Relaxed structures from a DFT study of interstitial Ru in In3AlAs4 (P-43m)

They can include metastable forms and reference structures, such as a clean host or a free molecule. Learned potentials proposed many of the starting structures, and made any amorphous part.

A periodic cell (Al6As24In18Ru, charge +1, net moment 3 μB), relaxed in DD-RSH-CAM with forces of up to 0.11 eV/Å left:
49
Lattice="-5.9727 -5.9727 5.9727 -5.9727 5.9727 5.9727 -5.9727 0 -11.9455" pbc="T T T"
As -7.387 -1.414 -10.514
As -7.394 1.446 -7.414
In -9.042 -2.856 -6.071
In -8.971 2.989 -5.99
Al -5.993 0.049 -5.944
As -10.445 -4.564 -4.54
As -13.365 -1.428 -4.544
As -7.407 -1.413 -4.542
As -10.523 1.441 -4.543
As -4.518 1.447 -4.548
In -11.927 -3 -3.017
In -8.969 0.023 -2.984
In -2.946 0.03 -2.997
In -11.983 2.966 -2.992
In -5.854 -2.84 -2.922
As -10.486 -1.464 -1.462
As -4.47 -1.351 -1.361
As -13.41 1.411 -1.428
As -7.397 1.436 -1.435
As -10.615 4.46 -1.323
Al -11.895 -0.067 -0.052
In -8.922 -3.015 -0.043
Al -17.891 0.004 0
Al -5.983 0.031 0.022
In -8.929 2.973 0.03
As -13.391 -1.432 1.447
As -7.402 -1.44 1.404
Ru -13.355 1.395 1.427
As -10.507 1.417 1.444
As -4.544 1.453 1.43
As -7.386 4.567 1.412
In -11.922 -2.982 2.993
In -5.983 -3.002 2.955
In -8.952 -0.036 2.988
In -2.972 0.027 2.965
In -5.979 3 2.976
In -15.065 -0.169 3.11
As -13.361 1.409 4.445
As -10.503 -1.439 4.546
As -4.613 -1.356 4.477
As -7.409 1.438 4.521
As -4.554 4.538 4.544
As -7.377 -4.531 4.556
Al -11.932 0.005 5.933
In -8.947 -2.985 5.975
Al -6.002 0.033 5.982
In -8.929 2.975 5.989
As -10.512 1.428 7.383
In -8.985 -0.031 8.947

A periodic cell (Al6As24In18Ru, charge +1, atomic moments summing to 0.9 μB), relaxed in r2SCAN+rVV10:
49
Lattice="-5.9727 -5.9727 5.9727 -5.9727 5.9727 5.9727 -5.9727 0 -11.9455" pbc="T T T"
As -7.385 1.46 -7.45
In -8.997 -2.814 -5.997
Al -5.966 0.106 -5.96
In -8.979 2.957 -5.996
As -10.398 -4.566 -4.565
As -4.482 1.458 -4.553
As -13.374 -1.409 -4.525
As -7.407 -1.299 -4.546
As -10.567 1.454 -4.538
As -13.358 4.537 -4.527
In -11.897 -2.998 -3.043
In -5.911 -2.798 -2.981
In -2.941 0.027 -2.982
In -8.99 0.078 -2.97
In -5.948 2.968 -2.975
In -14.965 -0.03 -2.936
In -11.986 2.972 -2.932
As -10.472 -1.464 -1.479
As -4.484 -1.368 -1.381
As -7.411 1.451 -1.405
As -13.408 1.405 -1.317
As -10.597 4.509 -1.34
In -8.897 -3.025 -0.092
Al -11.896 -0.12 -0.031
Al -17.877 -0.013 0.006
Al -5.985 0.02 0.018
In -8.977 2.984 0.033
As -13.374 -1.486 1.422
As -7.409 -1.446 1.4
Ru -13.336 1.339 1.417
As -10.59 1.418 1.431
As -4.549 1.443 1.435
As -7.4 4.571 1.402
In -5.982 -2.995 2.971
In -9.004 -0.045 2.97
In -2.977 0.013 2.965
In -5.995 2.992 2.966
In -15.016 -0.176 3.053
As -13.307 1.403 4.377
As -4.595 -1.367 4.501
As -7.444 1.429 4.498
As -4.571 4.506 4.548
As -7.365 -4.534 4.573
As -10.497 -1.469 4.554
Al -11.911 -0.004 5.922
In -8.939 -2.992 5.997
Al -6.021 0.032 5.968
In -8.942 2.973 5.985
As -10.509 1.424 7.403
